DFT results

Crystal	Symmetry	System	Method	Remark	Result
4H-SiC	-	tungsten dopant on a silicon site, Wyckoff 2a site, 4-fold coordinated by C, mean neighbour distance 1.88 Å	r2SCAN with HSE06 band edges	-	zero-phonon energy for hole capture at a centre of charge 0 1.79 eV; E<sub>rel</sub> (h⁺ capture at q = 0) 0.34 eV; mean phonon energy ħω for hole capture at q = 0 91 meV; Huang–Rhys factor (lower bound) for hole capture in the 0 charge state 3.8; classical hole capture barrier from the configuration coordinate diagram (initial charge 0) 1.53 eV; photoluminescence linewidth at 300 K for recombination of a valence-band hole with the defect in charge state 0 0.43 eV
HfO2	P42/nmc	Na on Hf's site	r2SCAN with HSE06 band edges	-	zero-phonon line (ZPL) for electron capture at q = -1 4.48 eV; reorganization energy for electron capture by the q = -1 defect 3.61 eV; mean energy of the phonons coupled to electron capture by a center of charge -1 77 meV; classical nonradiative multiphonon (NMP) barrier for electron capture in charge state -1 0.05 eV
alpha-Si<sub>3</sub>N<sub>4</sub>	-	indium dopant on a silicon site, Wyckoff 6c, CN = 4 (N), d<sub>avg</sub> = 1.74 Å	r2SCAN with HSE06 band edges + a polaron self-interaction correction	a charge may not be stable; this method missed its lab check on levels	zero-phonon line (ZPL) for electron capture at q = 0 5.13 eV; reorganization energy for electron capture by the q = 0 defect 0.80 eV; mean energy of the phonons coupled to electron capture by a center of charge 0 86 meV; lower bound on the Huang–Rhys factor S for electron capture in charge state 0 9.2; classical nonradiative multiphonon (NMP) barrier for electron capture in charge state 0 5.90 eV; emission linewidth at 300 K for electron capture by the 0 charge state 0.64 eV
c-BN	-	magnesium interstitial	HSE06 hybrid DFT	a lower state may be missing; this method missed its lab check on levels	zero-phonon energy for hole capture at a centre of charge +1 3.58 eV; E<sub>rel</sub> (h⁺ capture at q = +1) 1.30 eV; mean phonon energy ħω for hole capture at q = +1 87 meV; Huang–Rhys factor (lower bound) for hole capture in the +1 charge state 15.0; classical hole capture barrier from the configuration coordinate diagram (initial charge +1) 1.01 eV; peak photon energy emitted if hole capture by the +1 charge state is radiative 2.28 eV
anatase (TiO<sub>2</sub>)	-	magnesium interstitial	DD-RSH-CAM	a lower state may be missing; this method missed its lab check on levels	zero-phonon energy for hole capture at a centre of charge +1 4.22 eV; E<sub>rel</sub> (h⁺ capture at q = +1) 0.93 eV; mean phonon energy ħω for hole capture at q = +1 92 meV; Huang–Rhys factor (lower bound) for hole capture in the +1 charge state 10.1; classical hole capture barrier from the configuration coordinate diagram (initial charge +1) 2.91 eV; peak photon energy emitted if hole capture by the +1 charge state is radiative 3.29 eV
diamond cubic Si	Fd-3m	Na on Si's site	HSE06 hybrid DFT	-	zero-phonon line (ZPL) for electron capture at q = +1 0.71 eV; reorganization energy for electron capture by the q = +1 defect 0.05 eV; photoluminescence peak energy for radiative recombination of a conduction-band electron with the defect in charge state +1 0.65 eV; emission linewidth at 300 K for electron capture by the +1 charge state 0.12 eV
ordered Hf<sub>0.5</sub>Zr<sub>0.5</sub>O<sub>2</sub>	P2<sub>1</sub>	carbon interstitial, ordered alloy	r2SCAN with HSE06 band edges	a lower state may be missing; an unsure finite-size correction	zero-phonon line (ZPL) for electron capture at q = +4 2.92 eV; reorganization energy for electron capture by the q = +4 defect 1.57 eV; mean energy of the phonons coupled to electron capture by a center of charge +4 61 meV; lower bound on the Huang–Rhys factor S for electron capture in charge state +4 25.7; classical nonradiative multiphonon (NMP) barrier for electron capture in charge state +4 0.29 eV; emission linewidth at 300 K for electron capture by the +4 charge state 0.80 eV